Al-substituting Ru at the [001] symmetric tilt Σ5 (310) grain boundary in CsCl-type RuAl, one antisite per 0.84 nm² of boundary area; PBEsol (remark: not checked against measurements); change in interfacial cohesion per antisite atom from the Rice-Wang thermodynamic model (negative = embrittling), antisite atom relaxed to its most stable site on either fracture surface 0.75 eV
FSG dielectric (SiOF) with [F] = 7 at.% (Si<sub>36</sub>F<sub>8</sub>O<sub>68</sub>), reaction Si-O + NH3 → Si-NH2 + H-O of one molecule with one Si-O bond, single typical site: bond length 1.62 Å, Si under attack with 4 O neighbors, departing O with 2 Si neighbors and a bond angle of 150°; r2SCAN+rVV10 (remark: this method missed its lab check on reaction energies; the glass is a bond-switching model); reaction free energy ΔG (T = 25 °C, p = 1 bar for each gas) 1.29 eV; reaction free energy ΔG (T = 400 °C, p = 1 bar for each gas) 1.93 eV; reaction free energy ΔG (T = 900 °C, p = 1 bar for each gas) 2.73 eV
hydroxylated β-Ga<sub>2</sub>O<sub>3</sub> substrate, (010) face, OH site density 5.8 nm^-2 (terminal) and 5.8 nm^-2 (bridging), reaction O-H* + HfCl4 → O-HfCl3* + HCl (first ligand exchange), A = 1.37 nm² per surface cell; HSE06-D3(BJ)//r2SCAN+rVV10 (remark: r2SCAN+rVV10 missed its lab check on barriers; a higher saddle may lie on the way); activation energy from the adsorbed state 1.69 eV; apparent barrier referenced to separated reactants -1.00 eV; backward barrier from the adsorbed products 0.01 eV; overall activation energy, largest rise from any state to a later one, with desorption included 1.81 eV
gas-phase reaction AlH(CH3)Cl → Al(CH3) + HCl; PBE0-D3(BJ) (remark: the same calculation in ωB97M-V missed its lab check on main-group barriers); activation enthalpy at 298 K (one step) 278.3 kJ/mol; activation entropy of an individual reaction step at 298 K and 1 bar 0 J/(mol K)
Si, interstitial Fe atom (Fe<sub>i</sub>), charge +1, spin 3/2, about C3v symmetry, nucleus: Si with 4 Si at 2.35 to 2.36 Å, 4.53 Å from the atom with the most spin, mean of 3 alike; r2SCAN on HSE06 geometries; atomic spin population (Voronoi partitioning) 0.005 electrons
InGaZnO<sub>4</sub> (amorphous, low density, 5.24 g/cm³), Zn atom (bonded to 4 O; 3.80 Å from the defect) at interstitial H (charge +1; as a hydroxyl; nearest metals In at 2.6 Å, In at 2.7 Å, Ga at 3.0 Å, Ga at 3.1 Å and Zn at 3.1 Å); r2SCAN (remark: not checked against measurements; a learned potential made the glass; without the cell's charged background, about 0.2 eV higher per unit of positive charge; with the core hole its sign may differ); Zn 1s binding energy shift without final-state effects, relative to the Zn average in the defect-free film 0.01 eV; Zn 1s binding energy shift without final-state effects, relative to the same atom in the absence of the defect 0.03 eV
bare Cu(111), F atom (bonded to 3 Cu of the surface; one of 2 alike) of reacted F2 (split into 2 × F (on Cu)), coverage 1.14 per nm²; PBEsol ΔSCF on r2SCAN+rVV10 geometries (remark: its lab check passed, but had no case like this; other products may be lower); E<sub>B</sub>(F 1s) (E<sub>F</sub> = 0, calibrated to one experimental line) 683.12 eV
gas-phase reaction BiEt3 + H2O → BiEt2(OH) + C2H6; CCSD(T)//PBE0-D3(BJ) (remark: not checked against measurements; the barrier from the reactants' complex may be much higher); one-step activation enthalpy at 298 K relative to the separated reactants 169.1 kJ/mol
Al substituting for Si at the coincidence interface of C54 TiSi2(001) with Ru(0001), 0.79 nm² of interface per impurity atom, 1:3 surface cell coincidence, in-plane misorientation 29.9°, Ru slab strained by 2% and 1.4%, a axis shortest and c axis longest; r2SCAN (remark: this method missed its lab check; an idealized interface, with no sites tried inside the Ru; the conductor would break within itself first); Rice-Wang change in work of separation per solute atom, solute on the Ru fracture surface (negative if embrittling) -0.21 eV; ΔW<sub>sep</sub> per unit area, solute staying with the Ru slab on separation -0.04 J m⁻²
hydroxylated m-HfO<sub>2</sub>(-111) (2.3 terminal OH and 2.3 μ-OH per nm²), band of the O-H stretch of OH bonded to Hf (one mode per cell) at the reacting site before the step O-H* + SiMe2(NMe2)2 → O-SiMe2(NMe2)* + HNMe2, in-plane cell area of 1.3 nm²; PBEsol; mean internuclear distance r of the bonds taking part in the stretch 0.972 Å
bare TiN(100) surface, reaction MoCl5 → MoCl4* + Cl* at a full inhibitor layer of bis(dimethylamino)dimethylsilane (bound by SiMe2(NMe2)2 → SiC4H12N* + C2H6N*; 1.1 per nm²), A = 1.78 nm² per cell; optB88-vdW//r2SCAN+rVV10 (remark: not checked against measurements; other bonds change too); reaction energy from the separated reactants to the adsorbed products -4.01 eV
HfZrO<sub>4</sub> (space group Pc, No. 7), C-H pair (C<sub>O</sub>–H<sub>i</sub>), polar orthorhombic phase, Hf and Zr in alternate (001) planes, charge +1, at a 3-fold site of O, C1 symmetry, atom: the defect's H, with 1 C and 1 Hf as neighbours; r2SCAN (remark: the structure may be metastable in r2SCAN); highest single-atom vibrational wavenumber with all other atoms frozen 2946 cm-1; ν̃_E (intermediate-stiffness axis, all other atoms fixed) 1192 cm-1; Einstein wavenumber along the softest principal axis (all other atoms fixed) 828 cm-1
amorphous In<sub>2</sub>O<sub>3</sub> (a-In<sub>2</sub>O<sub>3</sub>), In atom (bonded to 5 O; 3.41 Å from the defect) at interstitial H (charge +1; as a hydroxyl; nearest metals In at 2.6 Å, In at 2.7 Å, In at 2.8 Å, In at 2.9 Å and In at 3.1 Å); r2SCAN (remark: not checked against measurements; a learned potential made the glass; without the cell's charged background, about 0.2 eV higher per unit of positive charge; with the core hole its sign may differ); In 1s binding energy shift without final-state effects, relative to the In average in the defect-free film 0.39 eV; In 1s binding energy shift without final-state effects, relative to the same atom in the absence of the defect 0.08 eV
Gd-doped wurtzite Ga<sub>0.75</sub>Sc<sub>0.25</sub>N with Gd on 16.7% of cation sites, cell and ions relaxed to zero stress, one Ga<sub>28</sub>Sc<sub>12</sub>Gd<sub>8</sub>N<sub>48</sub> SQS cell, single ferroelectric domain; r2SCAN+rVV10; clamped-ion contribution to the piezoelectric constant e33 -0.83 C/m²; e33, ionic part 2.93 C/m²; elastic stiffness coefficient C33, clamped-ion contribution 327 GPa
removal of one fluorine atom from an isolated GeF(OH) molecule to leave Ge(OH); B2GP-PLYP-D3(BJ)//ωB97X-D3(BJ) (remark: not checked against measurements); ΔE<sub>diss</sub>(0 K) 5.65 eV
wurtzite Al0.75Sc0.25N with Y on 8.33% of the cation sites, (0001) film at -2% biaxial strain, one quasi-random Al32Sc12Y4N48 cell; LDA (remark: not checked against measurements); ε<sub>⊥</sub>^S (static, E ⊥ c) 9.93; ε<sub>33</sub>^S (static) 12.73